First-principles data

MACE-MPA-0+D3(BJ) (machine-learned potential) predicts that a (010)-oriented surface of Bi3AsSe3 (P2_1/m) (8.4 Å thick layer) has a specific surface energy of 0.46 J/m².
DFT (PBEsol) gives a (100)-oriented surface of orthorhombic SrCuO2 (8.9 Å thick layer) a specific surface energy of 1.02 J/m².
r2SCAN meta-GGA predicts that a (11-20)-oriented surface of ScAl2Si2 (P-3m1) (10.3 Å thick layer) has a specific surface energy of 1.15 J/m².
r2SCAN+D4 gives a (001)-oriented surface of K2MgH3F (Immm) (13.3 Å thick layer) a specific surface energy of 0.19 J/m².
DFT (PBEsol) gives a (010)-oriented surface of YWO4 (C2/c) (10.9 Å thick layer) a specific surface energy of 0.82 J/m².
r2SCAN+D3(BJ)-ATM predicts that the (110) surface of TiNbWAl (P4mm) (9.2 Å film) has a specific surface energy of 2.63 J/m².
r2SCAN+D3(BJ)-ATM gives a (110)-oriented surface of TiTa4Mo5 (P4/mmm) (9.0 Å thick layer) (remark: doubtful: it includes the strain energy of another functional's geometry) a specific surface energy of 2.98 J/m².
r2SCAN meta-GGA predicts that a (100)-oriented surface of Pt4Cu3Al (C2/m) (9.9 Å thick layer) has a specific surface energy of 1.96 J/m².
HSE06 hybrid DFT predicts that the (100) surface of InAl4Sb5 (I-4m2) (6.6 Å film) has a specific surface energy of 0.61 J/m².
r2SCAN meta-GGA predicts that a (100)-oriented surface of MnNiCu2 (I4/mmm) (5.3 Å thick layer) (remark: doubtful: it includes the strain energy of another functional's geometry) has a specific surface energy of 1.95 J/m².
r2SCAN meta-GGA predicts that a (010)-oriented surface of ordered Ga0.4Al0.6As (Cm) (4.0 Å thick layer) has a specific surface energy of 0.64 J/m².
DFT (PBEsol) predicts that a (110)-oriented surface of Hf2Pt3Pd (P4mm) (7.2 Å thick layer) has a specific surface energy of 1.64 J/m².